| Crystal | Case | Theory | Nearest-neighbour In–O distance, charge state +2 [angstrom] | Indium displacement from the lattice site in the +2 charge state [angstrom] | Nearest-neighbour In–O distance, charge state 0 [angstrom] | Indium displacement from the lattice site in the 0 charge state [angstrom] | Nearest-neighbour In–O distance, charge state -2 [angstrom] | Indium displacement from the lattice site in the -2 charge state [angstrom] |
|---|---|---|---|---|---|---|---|---|
| A-La2O3 | indium incorporated on the lanthanum sublattice (InLa) | HSE06 | 2.08 | 0.55 | 2.05 | 0.44 | 2.42 | 0.25 |